First-principles data

We ran HSE on MgPb2SnS4 [#12] (at 3 GPa) (remark: without LO-TO splitting) and found that its highest Γ-point phonon frequency is 265 cm-1.
When ScYN2 [#99] is calculated with r²SCAN (remark: without LO-TO splitting), the highest Γ-point phonon frequency is 677 cm-1.